{"formula": "orthorhombic NiSi(001)/monoclinic MoO2(10-1) interface", "xc": "r2SCAN+rVV10", "work of separation [J/m²]": 2.37, "shortest distance across [Å]": 1.66, "contact potential [eV]": -0.207}